Computed values

Calculations on the scission by aqueous H2PO4⁻ of the Ti–N bond in a Ti(OH)3-NHTi(OH)3 cluster modeling the oxidized surface of titanium nitride (3 additional explicit water molecules, 1 M etchant, pathway in which the metal first binds the incoming group) with LC-ωPBE-D3(BJ)/SMD//B3LYP-D4 (remark: this method missed its lab check; the change with temperature is unreliable; a lower path may exist; another path, with a much lower barrier, may be taken instead; the metal has fewer neighbors than in many solids, so may react far more easily than its film; the metal may hold too few waters; ωB97M-V's barriers on metals are below measured ones; forms with a further bridge, which can be much lower, were left out) yield a log10 of the per-bond transition state theory rate in s⁻¹ at 80 °C in 1 M etchant of 7.5 and a log10 of the per-bond transition state theory rate in s⁻¹ at 160 °C in 1 M etchant of 8.8.